First-principles data

## Al (space group Fm3̄m), pair of substitutional cobalt (replacing aluminum) and interstitial nitrogen atoms, periodic simulation cell of 108 sites
r²SCAN results
remark: not checked against measurements; may not be converged with the k-mesh
binding energy (of the most stable configuration found, positive if they attract): 0.022 eV

## diamond cubic Si (space group Fd3̄m), substitutional Bi dopant neighboring a Si self-interstitial (Bi_{Si}–Siᵢ), M_tot = 1 μ_B at q = +2, M_tot = 0 μ_B at q = +1, metastable state at q = +1
HISS results
remark: one charge is never the lowest (negative U); it has rearranged away from the named sites; the pair isn't bound at some charges
mass-weighted displacement ΔQ between the charge states (+2/+1): 2.82 amu^½ Å
largest displacement of an atom between the charge states (+2/+1): 0.48 Å

## TiAl (space group P4/mmm), bromine trapped by the titanium vacancy, bromine with 4 Ti and 8 Al in its coordination shell
PBEsol on rescaled r2SCAN geometries results
remark: not checked against measurements; run without spin, though r2SCAN would give the crystal moments
binding energy of interstitial Br to the vacancy (positive if they attract, without zero-point energy): 3.52 eV
binding energy of interstitial Br to the vacancy (positive if they attract, with zero-point energy from r2SCAN): 3.54 eV

## InGaAs₂, lattice As atom given an initial recoil energy, zinc blende with CuAu ordering, recoil atom bonded to 2 Ga and 2 In, 144-atom cell, T = 0 K, recoil along [-1 0.25 0.08], 41° away from the closest nearest-neighbour bond direction, passing 1.6 Å from the Ga atom 1.9 Å ahead, one MD trajectory, recoil energy 17.2 eV
r2SCAN molecular dynamics results
distance of the struck atom from its site (at 6.41 fs): 0.42 Å
distance of the struck atom from its site (at 8.14 fs): 0.53 Å
distance of the struck atom from its site (at 11.72 fs): 0.76 Å
distance of the struck atom from its site (at 19.51 fs): 1.20 Å
distance of the struck atom from its site (at 28.25 fs): 1.63 Å
distance of the struck atom from its site (at 39.94 fs): 2.18 Å

## 3C-SiC (space group F4̄3m), antisite C on the Si sublattice neighboring a vacant Si site (C_{Si}–Vac_{Si}), 3C polytype, charge -1, spin 3/2, about Cs symmetry, nucleus: C with 1 C at 1.57 Å and 2 Si at 1.89 Å, with the most spin
HSE06 results
isotropic ¹³C hyperfine coupling a: 44.3 MHz
axial ¹³C hyperfine coupling b (A∥ = a + 2b): 21.6 MHz
net spin on the atom (in its Voronoi cell): 0.718 electrons
net s spin on the atom (in its PAW sphere): 0.031 electrons
net p spin on the atom (in its PAW sphere): 0.367 electrons

## hydroxylated (001)-oriented monoclinic HfO₂ surface with 7.6 × 10¹⁴ bridging OH/cm², band of the bend of OH bonded to two Hf (mixed with the bend of OH bonded to three Hf; the 4th highest in wavenumber of 4 such; one mode per cell) at the reacting site after the step O-H* + HfCl4 → O-HfCl3* + HCl, 1.1 nm² surface cell
r2SCAN+rVV10 results
remark: such values missed their lab check in r2SCAN+rVV10; the product may have lower forms; less sure, as it couples to atoms that were held
harmonic wavenumber: 616 cm-1

## amorphous ternary oxide containing gallium and zinc in a mole ratio of 2 to 1, Ga atom (with a share of the trapped electrons; neighbours O at 1.87, 1.89 and 1.94 Å; nearest metal Ga at 2.67 Å; 1.43 Å from the defect) at an O vacancy (charge 0; the missing O was bonded to 2 Ga and 1 Zn; nearest metals Ga at 1.4 Å, Ga at 1.7 Å, Zn at 2.1 Å, Ga at 3.5 Å and Ga at 3.8 Å)
r2SCAN ΔSCF results
remark: not checked against measurements; a learned potential made the glass
core-level Ga 2p binding-energy shift (relative to its element's mean in the defect-free film): -0.32 eV

## α-In₂Se₃-type monolayer of AlInSeTe₂ with Te-Al-Se-In-Te stacking from the bottom, AbBaC polar variant, separately relaxed lattice constant, reference polar form with tetrahedral metal at the bottom
r2SCAN+rVV10 results
remark: not checked against measurements
energy relative to the polar form: 10.35 meV per 5-atom cell

## the reaction Ru(Me-amd)2(CO)2* → Ru(CH3NC(CH3)NCH2)(Me-amd)(CO)2* + H* on Ru(10-15) precovered with 5.9 Al per nm², 1.69 nm² cell, Me-amd: N,N'-dimethylacetamidinate
harmonic transition-state theory on rev-vdW-DF2 results
remark: this method missed its lab check on clean surfaces' barriers; may be too fast, as any rise to the separated fragments isn't counted
log10 of the forward rate constant in s⁻¹ (200 °C): 7.4
log10 of the forward rate constant in s⁻¹ (300 °C): 8.6
log10 of the forward rate constant in s⁻¹ (400 °C): 9.4
log10 of the reaction probability per collision from the gas (300 °C): 0.0

## diffusion of the pair of substitutional Ag and a vacancy on Al sites along the Σ3 (112)[1-10] symmetric tilt grain boundary in L12 Al3Sc
r²SCAN results
remark: not checked against measurements
segregation energy from the same defect in bulk Al3Sc (negative if bound): -0.34 eV

## AlAs (space group F4̄3m), [111] compression with full transverse and shear relaxation
r²SCAN results
distance between the Al-As neighbours that the load stretches most (at 0% compressive strain): 2.457 Å
distance between the Al-As neighbours that the load stretches most (at 0.8% compressive strain): 2.456 Å
distance between the Al-As neighbours that the load stretches most (at 2% compressive strain): 2.453 Å
distance between the Al-As neighbours that the load stretches most (at 4% compressive strain): 2.450 Å
distance between the Al-As neighbours that the load stretches most (at 6% compressive strain): 2.446 Å
distance between the Al-As neighbours that the load stretches most (at 8% compressive strain): 2.444 Å

## P on Si's site near the interface of SiO2 on Si(001) (model 3), 0.3 Å into the Si from interface 1
TASK results
remark: one site in one model; shallow levels aren't counted
stable charge with the Fermi level at the VBM of Si: 1 e
stable charge with the Fermi level at the CBM of Si: 0.00 e

## InGaZnO₄ quenched into the amorphous state at 3 K ps⁻¹, In atom (bonded to 5 O; 2.19 Å from the defect) at an O vacancy (charge +2; the missing O was bonded to 2 In and 2 Zn; nearest metals Zn at 2.1 Å, In at 2.2 Å, In at 2.3 Å, Zn at 2.5 Å and Ga at 2.7 Å)
r²SCAN results
remark: such values missed their lab check, which had only other elements; a learned potential made the glass; includes a lasting rearrangement of the glass; the sign means little, as η is near 1
quadrupole coupling C_Q of ¹¹⁵In: -201 MHz
field-gradient asymmetry η: 0.90

## Al(CH₃)₂Cl* → Al(CH₃)Cl* + CH₃* on Rh(100)
optB88-vdW//rev-vdW-DF2 results
remark: this method puts whole depositions too far uphill
reaction energy (each species adsorbed separately): -0.37 eV

## amorphous indium gallium zinc oxide with an atomic ratio of In:Ga:Zn = 2:1:3, In atom (bonded to 5 O; to 6 O without the defect; 2.34 Å from the defect) at an O vacancy (charge 0; the missing O was bonded to 3 In and 1 Zn; nearest metals Zn at 1.9 Å, In at 1.9 Å, In at 2.1 Å, In at 2.3 Å and Ga at 3.3 Å)
HSE06 on r2SCAN geometries results
remark: such values missed their lab check, which had only other elements; a learned potential made the glass; the sign means little, as η is near 1
quadrupole coupling C_Q of ¹¹⁵In: -128 MHz

## heterostructure of SiO₂ on 4H-SiC with (11̄00) substrate orientation, C atom (bonded to 4 Si at 1.87 to 1.89 Å; 3.2 Å from the defect's centre; 3.7 Å into the 4H-SiC from the interface) at a C vacancy (charge 0; 5.6 Å into the 4H-SiC from the interface) in a stack
r2SCAN ΔSCF on HSE06 geometries results
remark: atoms' shifts narrowly missed their lab check; one small model of the interface
core-level C 1s binding-energy shift (relative to the same atom without the defect): -0.20 eV

## HfZrO₄ (space group Pc), Mg substituting for Hf neighboring the H interstitial (Mg_{Hf}–Hᵢ), polar orthorhombic phase, Hf and Zr in alternate (001) planes, charge 0, spin 1/2, about C1 symmetry, nucleus: Zr with 7 O at 2.02 to 2.28 Å, 2.27 Å from the atom with the most spin
r2SCAN on HSE06 geometries results
remark: this charge is never the stable one; the isotropic part is numerically unsure by about 3 MHz; the isotropic part lacks core polarization; in a test radical the isotropic part was over 25% off the all-electron value
isotropic ⁹¹Zr hyperfine coupling a: 7.73 MHz

## hexagonal GaN, Ge substituting for Ga neighboring Li substituting for Ga (Ge_{Ga}–Li_{Ga}), charge +1, spin 1, about C1 symmetry, nucleus: Li with 4 N at 1.92 to 2.33 Å, part of the defect, 2.33 Å from the atom with the most spin
DD-PBE0 on HSE06 geometries results
isotropic ⁷Li hyperfine coupling a: -4.41 MHz
axial ⁷Li hyperfine coupling b (A∥ = a + 2b): -1.45 MHz
quadrupole coupling eQVzz/h of ⁷Li: 0.35 MHz
net spin on the atom (in its Voronoi cell): 0.061 electrons

## InSb (F-43m) with Si on 1.56% of the In sites (2.3×10²⁰ cm⁻³), periodic array of neutral dopants, at the undoped r2SCAN+rVV10 lattice, no spin-orbit coupling
LAK on r2SCAN geometries results
remark: not checked against measurements; the band is ill-defined at some k-points; the sampled k-points may miss some valleys
Fermi level above the conduction band edge: 0.807 eV

## gallium vacancy near the interface of HfO₂ with the (0001) surface of GaN, depth 0.9 Å in GaN, interface 1 = Ga-polar (0001) GaN meeting HfO₂, 3 N + 1 O nearest neighbours
r²SCAN results
remark: one site in one model; the defect moves or rebonds away from this site; includes a wider rearrangement of the stack; not converged with the cell's size; the same calculation in HSE06 missed its lab check
transition level above valence band of GaN (+4/+3): 0.20 eV
transition level above valence band of GaN (+3/+2): 1.33 eV
transition level above valence band of GaN (+2/+1): 1.34 eV
transition level above valence band of GaN (+1/-2): 1.22 eV

## the reaction Al(CH3)3* → Al(CH3)2* + CH3* on Al/Rh-terminated RhAl(110) precovered with 15.8 Rh per nm², 1.01 nm² cell
r2SCAN+rVV10//rev-vdW-DF2 results
remark: the same calculation in rev-vdW-DF2 missed its lab check on clean surfaces' barriers; a bond is so stretched that an adsorbate may be little more than its pieces; an adsorbed state may be short-lived; it may split as it lands; only an estimate, as no saddle converged; further bonds break past the saddle
activation barrier from the adsorbed reactant: 0.14 eV

## surface-hydroxylated α-Al₂O₃(0001) with bridge-bonded OH at an areal density of 15.3 nm⁻², band of the antisymmetric C-H stretch of CH3 bonded to N (the lower in wavenumber of 2 such; 2 modes per cell) at the reacting site before the step O-H* + O-SiMe2(NMe2)* → (O)2SiMe2* + HNMe2 (earlier: SiMe2(NMe2)2 binds at O-H and loses NMe2 as HNMe2), 1.4 nm² surface cell
rev-vdW-DF2 results
remark: not checked against measurements
infrared intensity (per cell, field normal to the surface): 9.9 km/mol

## amorphous indium gallium zinc oxide with an atomic ratio of In:Ga:Zn = 1:3:6, Ga atom (neighbours O at 1.80, 1.86 and 1.92 Å; H at 1.62 Å; nearest metal Zn at 2.89 Å; 1.6 Å from the defect) at an O vacancy holding two H (charge +2; as one H on metal and a hydroxyl; the missing O was bonded to 1 Ga and 3 Zn; nearest metals Ga at 1.6 Å, Zn at 2.1 Å, Zn at 2.1 Å, Zn at 2.6 Å and In at 3.4 Å)
r²SCAN results
remark: not checked against measurements; a learned potential made the glass; without the cell's charged background, about 0.2 eV higher per unit of positive charge; with the core hole its sign may differ
initial-state Ga 1s binding-energy shift (relative to its element's mean in the defect-free film): 0.73 eV
initial-state Ga 1s binding-energy shift (relative to the same atom without the defect): 0.94 eV

## reaction Al(C2H5)(Cp)* → Al(Cp)* + C2H5* on Al/Ru-terminated RuAl(110)
r2SCAN+rVV10//rev-vdW-DF2 results
remark: the same calculation in rev-vdW-DF2 missed its lab check; an adsorbate's ring lies on the surface, and has nearly left its metal; the slab's lower magnetic state isn't used
activation barrier from the adsorbed reactant: 0.53 eV